Calculated properties

r²SCAN gives BaSrBe4As4 [P4/mmm] a magnetic moment per atom of 0.0 μ_B/atom.
r2SCAN+rVV10 gives alpha-RuP4 [P21/c] a theoretical E_gap of 0.9 eV. When it is measured, the band gap is 0.38 eV (r, CdP4 type, powder, 300 to 500 K, thermal gap, twice the resistivity activation energy, resistivity vs temperature).
GGA-PBEsol gives orthorhombic Y2NiGe2 [Immm, No. 71] a ΔHf of -0.8 eV atom⁻¹.
r2SCAN+rVV10 predicts that trigonal TlCuRe2O8 [P-3m1, No. 164] has a G-modulus of 10 GPa and an elastic modulus of 28 GPa.
r²SCAN predicts that tetragonal KIr4ZnGaP2 [P4/mmm, No. 123] (no spin) has a ΔHf of -0.5 eV atom⁻¹.
r²SCAN gives Li2Ga7 [R3m] a G-modulus of 44 GPa and an elastic modulus of 105 GPa.
GGA-PBE gives tetragonal UFe2Si2 [I4/mmm, No. 139] a ρ_calc of 9.29 g/cm^3, an energy relative to competing phases of -54 meV per atom, an atomisation energy per atom of 5.58 eV atom⁻¹ and a Fermi-level density of states of 0.94 per eV per atom.
r2SCAN+rVV10 predicts that rhombohedral KTlBr2 [R-3m, No. 166] has a bulk modulus K of 20 GPa.
r²SCAN gives rocksalt LiCl [Fm-3m, No. 225] a ρ_calc of 2.10 g/cm^3 and an energy relative to competing phases of -2023 meV per atom. In the lab, LiCl (Fm-3m) shows a density of 2.07 g/cm³ (theoretical density).
r2SCAN linear response, mean field predicts that tetragonal Sr2ReTcO6 [I4/m, No. 87] (transition: Curie) has a Curie temperature TC in the mean-field approximation (linear-response method) of 1264 K.
HSE gives CrVO4-type TiPO4 [Cmcm, No. 63] a theoretical lowest direct bandgap of 3.32 eV and a ρ_calc of 3.50 g/cm^3.
r²SCAN predicts that orthorhombic TaBeB4 [Cmmm, No. 65] has a magnetic moment per atom of 0.0 μ_B/atom.